crystal	symmetry	system	theory	density of states within about 0.2 eV of the Fermi energy [states/eV per atom]
Y3C	Immm, #71	(010)-oriented surface, 7.4 Å thick	DFT-r2SCAN	0.785